Simulation summary

When Ca2BiCl (R-3m) is calculated with HSE, the density is 4.272 g/cm³, the mean distance to the nearest neighbour is 3.137 Å, the lattice constant a is 4.601 Å, the lattice constant c is 20.64 Å and the mean distance from the Cl site to its 6 nearest neighbours is 3.225 Å.

When tetragonal Ni<sub>2</sub>CoGe<sub>3</sub> (P4/mmm) is calculated with r²SCAN, the density is 8.725 g/cm³, the mean distance to the nearest neighbour is 2.524 Å, the lattice constant a is 2.931 Å, the lattice constant c is 8.735 Å and the mean distance from the Ge site to its first shell of neighbours is 2.612 Å.

When trigonal WHf<sub>2</sub>C<sub>3</sub> (P-3m1) is calculated with r²SCAN, the density is 13.70 g/cm³, the mean distance to the nearest neighbour is 2.254 Å, the lattice constant a is 3.209 Å, the lattice constant c is 7.840 Å and the mean distance from the W site to its 6 nearest neighbours is 2.215 Å.

When tetragonal In<sub>4</sub>Ni<sub>2</sub>Y (I4/mmm) is calculated with r²SCAN, the density is 8.091 g/cm³, the mean distance to the nearest neighbour is 2.845 Å, the lattice constant a is 7.071 Å, the lattice constant c is 5.464 Å and the mean distance from the In site to its 11 nearest neighbours is 2.986 Å.

We ran r²SCAN on orthorhombic PbSrO<sub>2</sub> (Pmmn) and found that its density is 6.273 g/cm³, its mean distance to the nearest neighbour is 2.192 Å, its lattice constant a is 3.742 Å, its lattice constant b is 6.179 Å, its lattice constant c is 7.484 Å and its mean distance from the Pb site to its 2 nearest neighbours is 2.081 Å.

When RbPbIrH6 (F-43m) is calculated with HSE, the density is 6.655 g/cm³, the mean distance to the nearest neighbour is 1.925 Å, the lattice constant a is 7.884 Å and the mean distance from the Rb site to its 12 nearest neighbours is 2.803 Å.

We ran r²SCAN on RbO (Cmce) and found that its density is 3.824 g/cm³, its mean distance to the nearest neighbour is 2.158 Å, its lattice constant a is 7.074 Å, its lattice constant b is 7.300 Å, its lattice constant c is 6.826 Å and its mean distance from Rb to its 6 nearest neighbours is 2.840 Å. Experiment gives RbO (Immm) a density of 3.8 g/cm³.

We ran GGA-PBEsol on orthorhombic SrWO<sub>4</sub> (strontium tungstate) (Cmc2<sub>1</sub>) and found that its density is 6.955 g/cm³, its mean distance to the nearest neighbour is 1.965 Å, its lattice constant a is 3.868 Å, its lattice constant b is 14.55 Å, its lattice constant c is 5.694 Å and its shortest distance from W to another atom is 1.791 Å. In experiments on SrWO4 (scheelite, I41/a), the density is 6.354 g/cm³.